Computed values

C<sub>Ge</sub> in rutile GeO<sub>2</sub> (chemical potentials referenced to the elemental phases) was studied in DFT-HSE06 (remark: not checked against measurements), where its E<sub>form</sub> (E<sub>F</sub> at midgap) equals 5.31 eV, its lowest-formation-energy charge state at midgap equals 0.00 e, its defect formation energy of the +1 charge state for E<sub>F</sub> at the valence band edge equals 4.59 eV and its defect formation energy of the 0 charge state for E<sub>F</sub> at the valence band edge equals 5.31 eV.
Ce on In's site in wurtzite InN (P63mc) (with the pure elements as reservoirs) was studied in r2SCAN with HSE06 band edges (remark: an unsure finite-size correction; not checked against measurements), where its E<sub>form</sub> (E<sub>F</sub> at midgap) equals -3.90 eV and its lowest-formation-energy charge state at midgap equals 1 e.
K<sub>i</sub> in alpha-Si<sub>3</sub>N<sub>4</sub> (#159) (chemical potentials referenced to the elemental phases) was studied in r2SCAN with HSE06 band edges (remark: a lower state may be missing; not checked against measurements), where its E<sub>form</sub> (E<sub>F</sub> at midgap) equals 0.74 eV and its lowest-formation-energy charge state at midgap equals 1 e.
Within DFT-HSE06, Y<sub>C</sub> in 3C-SiC (chemical potentials referenced to the elemental phases) (remark: a hybrid suits this metal reservoir poorly; not checked against measurements) is found to have an E<sub>form</sub> (E<sub>F</sub> at midgap) of 9.05 eV, a lowest-formation-energy charge state at midgap of 2 e, a defect formation energy of the +4 charge state for E<sub>F</sub> at the valence band edge of 5.47 eV, a defect formation energy of the +3 charge state for E<sub>F</sub> at the valence band edge of 5.73 eV, a defect formation energy of the +2 charge state for E<sub>F</sub> at the valence band edge of 6.83 eV and a defect formation energy of the +1 charge state for E<sub>F</sub> at the valence band edge of 8.47 eV.
Within rev-vdW-DF2 with HSE06 band edges, Co<sub>In</sub> in ZB InAs (chemical potentials referenced to the elemental phases) (remark: not checked against measurements) is found to have an E<sub>form</sub> (E<sub>F</sub> at midgap) of 1.75 eV and a lowest-formation-energy charge state at midgap of -1 e.
Within rev-vdW-DF2 with HSE06 band edges, Sn on Ga's site in β-Ga2O3 (C2/m) (on the 4i site with 6 O neighbours at a mean 2.00 Å, with the pure elements as reservoirs) (remark: not checked against measurements) is found to have an E<sub>form</sub> (E<sub>F</sub> at midgap) of 0.24 eV and a lowest-formation-energy charge state at midgap of 1 e.
Within rev-vdW-DF2 with HSE06 band edges, Ag<sub>i</sub> in Ge-I (chemical potentials referenced to the elemental phases) (remark: an unsure finite-size correction; a lower state may be missing; not checked against measurements) is found to have an E<sub>form</sub> (E<sub>F</sub> at midgap) of 2.33 eV and a lowest-formation-energy charge state at midgap of 1 e.
Br<sub>Te</sub> in trigonal Te (chemical potentials referenced to the elemental phases) was studied in DFT-HSE06 (remark: an unsure finite-size correction; not checked against measurements), where its E<sub>form</sub> (E<sub>F</sub> at midgap) equals 0.23 eV, its lowest-formation-energy charge state at midgap equals 1 e, its defect formation energy of the +1 charge state for E<sub>F</sub> at the valence band edge equals -0.14 eV, its defect formation energy of the 0 charge state for E<sub>F</sub> at the valence band edge equals 0.35 eV and its defect formation energy of the -1 charge state for E<sub>F</sub> at the valence band edge equals 0.92 eV.
Au<sub>Al</sub> in CuAu-ordered Ga<sub>0.5</sub>Al<sub>0.5</sub>As (ordered alloy, chemical potentials referenced to the elemental phases) was studied in r2SCAN with HSE06 band edges (remark: not checked against measurements), where its E<sub>form</sub> (E<sub>F</sub> at midgap) equals 2.62 eV and its lowest-formation-energy charge state at midgap equals -1 e.
Within r2SCAN with HSE06 band edges, Y<sub>Zr</sub> in ordered Hf<sub>0.5</sub>Zr<sub>0.5</sub>O<sub>2</sub> (#2) (ordered alloy, chemical potentials referenced to the elemental phases) (remark: not checked against measurements) is found to have an E<sub>form</sub> (E<sub>F</sub> at midgap) of 0.81 eV and a lowest-formation-energy charge state at midgap of -1 e.
Within DFT-HSE06, Si<sub>i</sub> in C (#227) (chemical potentials referenced to the elemental phases) (remark: a lower state may be missing; not converged with the cell's size; not checked against measurements) is found to have an E<sub>form</sub> (E<sub>F</sub> at midgap) of 15.99 eV, a lowest-formation-energy charge state at midgap of 0.00 e, a defect formation energy of the 0 charge state for E<sub>F</sub> at the valence band edge of 15.99 eV and a defect formation energy of the -2 charge state for E<sub>F</sub> at the valence band edge of 24.19 eV.
Ni<sub>Ge</sub> in alpha-GeSe (#62) (chemical potentials referenced to the elemental phases) was studied in rev-vdW-DF2 with HSE06 band edges (remark: not checked against measurements), where its E<sub>form</sub> (E<sub>F</sub> at midgap) equals 1.03 eV and its lowest-formation-energy charge state at midgap equals -2 e.